Simulation summary

Crystal & Symmetry & Theory & Formation energy [eV per atom] \\
\hline
Cd(NH3)2F2 & #12 & r²SCAN+D4 & -1.0 \\
ZnIn2SiP4 & Pc & r²SCAN+rVV10 & -0.4 \\
Mg2Hg8SeS9 & P-4 & r²SCAN+rVV10 & -0.5 \\
Ba4Ce2BiNbO12 & R-3 & r²SCAN & -3.0 \\